Formula & Symmetry & Case & Method & Result \\
\hline
HfTaNbC$_3$ & I4mm & Sn substitutional on Nb (Sn$_{Nb}$), 1 in 5 & r²SCAN+D3(BJ) & ΔE$_{sub}$ 5.30 eV \\
Cd2AsPSe6 & R3 & - & rVV10 & atomic volume 26.0 Å3/atom \\
cubic cobalt diselenide & - & Cl substitutional on Se (Cl$_{Se}$), 12.5% Cl & PBEsol & electronic DOS in a window of about ±0.4 eV centered on the Fermi energy 0.702 states/eV per atom; spin polarization near E$_F$ 0.39 %; net magnetic moment of the simulation cell (spin only) 2.094 μ_B; maximum atom-resolved spin moment 0.521 μ_B \\
(100)-oriented PdNiGe surface & P4/nmm & 3.6 Å film & PBE & mean NN distance 2.446 Å; vertical distance between the film's topmost and bottommost nuclei 2.029 Å; minimum distance between any two atoms 2.404 Å \\